Simulation summary

formula  system  theory  remark  energy change from the stoichiometric interface (relative to N2 at 0 K, uncorrected) [eV per N added]
wurtzite Al0.67Sc0.33N(0001) capacitor with short-circuited W(110) electrodes  8 cation planes thick, ordered alloy with zigzag chains of the rarer cation, bcc W strained to fit the film, abrupt single-domain model, with 1 N added for each outermost cation at its top interface, polarized away from the top interface  LDA on r²SCAN+rVV10 geometries  not checked against measurements; an electrode reconstructed; includes any change in the interface's reconstruction  -0.81
a shorted capacitor of polar (Pca21) ZrO2 (001) between W(110) electrodes  8 cation planes thick, bcc W strained to fit the film, abrupt single-domain model, polarization counted from cubic fluorite, with 1/2 N added for each outermost cation at its top interface, polarized away from the top interface  r²SCAN+rVV10  not checked against measurements; includes any change in the interface's reconstruction  -2.29